Calculated properties

Task: estimate the HSE06 result for tetragonal AgKC₂ in P4/mmm, No. 123.
Answer: volume 24.7 Å³/atom

Q: What does PBEsol give for WRhPtNi in I-4m2?
A: The volume is 13.5 Å³/atom.

Q: What does PBEsol give for orthorhombic CuRhCa₃ in Pmmn, No. 59?
A: The volume is 24.4 Å³/atom.

Q: What does r²SCAN give for monoclinic Al₃BAs₃P in Cm, No. 8?
A: The volume is 19.8 Å³/atom.

Task: estimate the PBEsol result for rhombohedral InPt₄Sc₃ in R-3m, No. 166.
Answer: volume 17.3 Å³/atom

Q: What does PBEsol give for perovskite IrSrO₃?
A: The volume is 12.1 Å³/atom.

Q: What does PBEsol give for TaNiCu in P-6m2?
A: The volume is 13.0 Å³/atom.

Q: What does PBEsol give for orthorhombic Fe₂SrNAs in Cmcm, No. 63?
A: The volume is 13.8 Å³/atom.

Q: What does HSE12s give for Zr6C3O2 in C2/m?
A: The volume is 13.5 Å³/atom.

Task: estimate the r²SCAN result for tetragonal Ir₂LaGe₂ in P4/nmm, No. 129.
Answer: volume 18.7 Å³/atom

Task: estimate the MACE-MPA-0 (machine-learned potential) result for MgCuO2 in P4/mmm.
Answer: volume 9.6 Å³/atom

Q: What does HSE06 give for monoclinic TiZr₂HfS₆O₂ in C2, No. 5?
A: The volume is 22.2 Å³/atom.